{"compound": "ordered Cd0.5Zn0.5SiSb2", "space_group": "I-4, tetragonal", "method": "the study of doping limits (r²SCAN, against HSE06's band edges)", "n-type Fermi-level pinning position below the conduction band edge [eV]": 0.45, "E_F − E_V at the p-type doping limit [eV]": 0.00, "lower of the two doping limits, each measured into the gap from its band edge [eV]": 0.00}
{"compound": "Cu2CdSiTe3S", "space_group": "Cm, monoclinic", "method": "the study of doping limits (r²SCAN+rVV10, against HSE06's band edges)", "n-type Fermi-level pinning position below the conduction band edge [eV]": 0.82, "E_F − E_V at the p-type doping limit [eV]": -0.21, "lower of the two doping limits, each measured into the gap from its band edge [eV]": -0.21}
{"compound": "rutile titanium(IV) oxide", "method": "the study of doping limits (r²SCAN, against HSE06's band edges)", "n-type Fermi-level pinning position below the conduction band edge [eV]": -0.35, "E_F − E_V at the p-type doping limit [eV]": 1.24}
{"compound": "Ca5Sn2As6", "space_group": "Pbam, orthorhombic", "method": "the study of doping limits (r²SCAN+rVV10, against HSE06's band edges)", "n-type Fermi-level pinning position below the conduction band edge [eV]": -0.35, "E_F − E_V at the p-type doping limit [eV]": -0.49}